GLLB-SC predicts that LiBeAs [P4/nmm] (ε_[100] = +1%, uniaxial) has an average electron effective mass of 0.33 mₑ.
RPBE gives Ge3Si [P-3m1] (ε_[0001] = -0.8%, uniaxial) a lowest optical-branch frequency at the BZ center (negative for an imaginary mode) of 53.95 cm-1.